compound & functional & remark & intrinsic activation energy of the surface step, from the adsorbed reactant [eV] \\
\hline
the reaction Hf(CpH)Cl2* → HfCl2* + CpH* on Hf/N-terminated HfN(100) & optB88-vdW//rev-vdW-DF2 & the same calculation in rev-vdW-DF2 missed its lab check; only an estimate, as no saddle converged & 0.86 \\